Simulation summary

- In2Se3-tet on MoSi2N4: r2SCAN+rVV10 with HSE06 band edges electron barrier from the lower sheet into the upper -0.390 eV
- a-SiO₂/mostly crystalline HfO₂ interface with a 75/25 Nb/Zr mixed-oxide layer: r2SCAN with HSE06's opening (remark: a learned potential made the glass) theoretical slab gap 4.299 eV
- VNi2Ga on AlGaAs2(001): r2SCAN with HSE06 band edges (remark: this method failed its lab check) electron barrier 0.73 eV, hole barrier 1.01 eV
- cubic LaRh₂(110)/cubic CdSe(110) stack: r2SCAN+rVV10 shortest distance across 2.54 Å, interface dipole -1.35 eV
- ML BiOCl/Pb(100): r2SCAN+rVV10 unrelaxed work of separation 0.259 J/m², spacing 3.349 Å, work function of the contact 3.925 eV, change of vacuum level on adding the sheet 0.432 eV
- tetragonal Ca₄P₂O(001)/tetragonal SnO₂(100) stack: r2SCAN+rVV10 work of separation 0.99 J/m², shortest distance across 2.28 Å, interface dipole -2.06 eV
- tetragonal ZnAl₂Se₄(100)/cubic CsPbF₃(100) heterointerface: r2SCAN+rVV10 with HSE06 band edges valence offset (film less substrate) -3.13 eV
- Pm-3m HfIr3(110) on P-4m2 AlGaAs2(100) [zincblende (110)]: r2SCAN+rVV10 (remark: this method failed a lab check: work of separation) work of separation 3.76 J/m²
- Cr(110) on NbN(110) (rock salt structure): r2SCAN+rVV10 spacing 1.65 Å
- cubic ThN(111)/monoclinic As₂S₃(010) stack: r2SCAN+rVV10 shortest distance across 2.81 Å, interface dipole -0.13 eV
- a-HfO₂ with a largely disordered Ta₃Ba metal gate: r2SCAN with HSE06 band edges (remark: a learned potential made the glass; doubtful) hole barrier 4.611 eV
- hexagonal Ti₂AlC(0001)/monoclinic AlNbO₄(001) stack: r2SCAN+rVV10 (remark: this method failed a lab check: work of separation) work of separation 2.28 J/m²
- P42/mnm MnF2(101) on I41/amd LuPO4(110): r2SCAN+rVV10 with HSE06 band edges valence offset (film less substrate) 0.98 eV, conduction offset (film less substrate) -2.49 eV
- MoIr/CdTe(110) metal-semiconductor junction: r2SCAN with HSE06 band edges (remark: this method failed its lab check) electron barrier -0.09 eV, hole barrier 1.34 eV
- Fm-3m PtSn2(111) on P4/nmm SnO(001): r2SCAN+rVV10 (remark: this method failed a lab check: work of separation) work of separation 0.45 J/m²
- Si₀.₈₄₃₇₅Ge₀.₁₅₆₂₅/Si₀.₉₃₇₅Sn₀.₀₆₂₅ heterojunction (substrate: Si₀.₇₅Ge₀.₂₅(001)): HSE06+SOC electron barrier from the first layer into the second 0.011 eV, hole barrier from the first layer into the second -0.053 eV, theoretical first layer's gap 1.009 eV, theoretical second layer's gap 0.967 eV